Compound	Symmetry	System	Functional	Remark	Result
monoclinic zirconium(IV) oxide	P21/c, monoclinic	nearest-neighbor Ge_Zr–Ti_Zr pair, charge 0	r2SCAN meta-GGA	-	net Bader charge of one zirconium atom located 4.3 Å from the centre of the defect 2.66 e; net Bader charge of one zirconium atom located 4.9 Å from the centre of the defect 2.67 e
zirconium interstitial in amorphous Ni60Nb40	-	relaxed from the largest voids, mean over sites	r2SCAN meta-GGA	a learned potential made the glass	Bader charge of Zr at rest 1.32 e; volume enclosed by the zero-flux surfaces around Zr at its equilibrium site 13.8 Å^3; magnetic moment on Zr at its relaxed site 0 Bohr magnetons; shortest interatomic distance from Zr after relaxation 2.49 Å